DFT results

| formula | symmetry | system | functional | result |
|---|---|---|---|---|
| LaPd5Al2 | #139 | - | r²SCAN | compression modulus 131 GPa |
| CaFe2Al3 | #191 | - | r²SCAN | mass density 3.77 g/cc; energy relative to the most stable decomposition products 108 meV/atom; E_coh 3.89 eV per atom; N(E_F) 0.18 per eV per atom |
| CoTi2O2(PO4)2 | #14 | - | r²SCAN+U | cell volume per atom 11.6 Å³ per atom |
| Cs2Mg2CdS4 | Ibam | Ag on Cd's site | the study of a defect (r²SCAN+rVV10, against HSE06's band edges, with one trapped carrier's self-interaction removed) | defect formation energy for a midgap Fermi level, minimized over the allowed atomic chemical potentials 0.25 eV |